DFT results

Q: What does HSE06 ΔSCF on r2SCAN geometries give for a Ga atom (neighbours O at 1.85, 1.87, 1.90 and 1.90 Å; nearest metal Ga at 3.08 Å) in amorphous In-Ga-Zn oxide (In:Ga:Zn = 1:4:1) (defect-free, quenched sample 5) (remark: not checked against measurements; a learned potential made the glass)?
A: The Ga 2p XPS binding energy shift vs. the mean over Ga atoms in the defect-free film is 0.28 eV.

Task: estimate the r2SCAN ΔSCF result for a Ga atom (with a share of the trapped electrons; neighbours O at 1.91, 1.95 and 2.01 Å; nearest metal Ga at 2.45 Å; 1.63 Å from the defect) at an O vacancy with one H 2.5 Å away (charge -1; as H on metal; the missing O was bonded to 3 Ga; the metals nearest to the vacant site are Ga at 1.1 Å, Ga at 1.6 Å, Ga at 2.5 Å, Ga at 3.1 Å and Ga at 3.4 Å) in amorphous-phase Ga₂O₃ (remark: not checked against measurements; a learned potential made the glass; metals trap two of the electrons; without the cell's charged background, about 0.2 eV higher per unit of positive charge).
Answer: Ga 2p XPS binding energy shift vs. the mean over Ga atoms in the defect-free film -0.02 eV

Q: What does LAK ΔSCF on r2SCAN geometries give for a Ga atom (with a share of the trapped electrons; neighbours O at 1.84, 1.97 and 1.98 Å; nearest metal Ga at 2.41 Å; 3.88 Å from the defect) at interstitial H (charge -1; as a hydroxyl; nearest metals Ga at 2.4 Å, Ga at 2.6 Å, Ga at 2.7 Å, Zn at 3.0 Å and Ga at 3.2 Å) in a-GaZnO (Ga:Zn = 5:1) (remark: not checked against measurements; a learned potential made the glass; metals trap two of the electrons; without the cell's charged background, about 0.2 eV higher per unit of positive charge)?
A: The Ga 2p XPS binding energy shift vs. the mean over Ga atoms in the defect-free film is -0.51 eV.

Task: estimate the LAK ΔSCF on r2SCAN geometries result for a metal with a share of the trapped electrons at an O vacancy (charge 0) in a-GaZnO (Ga:Zn = 1:1) (remark: not checked against measurements; a learned potential made the glass; some sites include a lasting rearrangement of the glass).
Answer: Ga 2p binding energy minus its mean value in the defect-free film (averaged over 38 Ga sites) -0.31 eV, Ga 2p XPS binding-energy shift from the element's average in the defect-free film (lowest of 38 sites occupied by Ga) -1.00 eV, E_b(Ga 2p, highest of 38 Ga sites) − E_b(Ga 2p, defect-free film mean) 0.18 eV, 1-standard-deviation spread of the Ga 2p XPS chemical shift over the 38 sites at which that atom is gallium 0.27 eV, Zn 2p binding energy minus its mean value in the defect-free film (averaged over 21 Zn sites) 0.13 eV and Zn 2p XPS binding-energy shift from the element's average in the defect-free film (lowest of 21 sites occupied by Zn) -0.42 eV